Si0.5Ge0.5(100)(2×1)-H with all dimer atoms singly H-terminated, reaction Si-H* + Si2Cl6 → Si-Si(SiCl3)Cl2* + HCl (ligand exchange on a hydrogen-ended surface; SiCl3 = trichlorosilyl), 1.22 nm² surface cell by ωB97M-V//r2SCAN+rVV10 (remark: not checked against measurements; one random arrangement of the alloy) → binding energy before reaction (negative if bound) -0.66 eV, energy of the separated products relative to the separated reactants 0.26 eV, energy of the separated products relative to the separated reactants, at the best site found 0.17 eV, reaction energy excluding product desorption (separated reactants to adsorbed products) 0.16 eV, energy of desorption of the gaseous product 0.10 eV
SiO2(101) surface (α-cristobalite) bearing 4.9 OH/nm² as single silanols, reaction O-BiCl2* + Sb(SiMe3)3 → O-BiCl(Sb(SiMe3)2)* + SiMe3Cl (ligand swap with a co-reactant; following O-H* + BiCl3 → O-BiCl2* + HCl; the grafted Bi is bonded to one O of the surface), 1.63 nm² surface cell by ωB97M-V//r2SCAN+rVV10 (remark: not checked against measurements) → binding energy before reaction (negative if bound) -1.15 eV, energy of the separated products relative to the separated reactants -1.02 eV, reaction energy excluding product desorption (separated reactants to adsorbed products) -1.29 eV, energy of desorption of the gaseous product 0.27 eV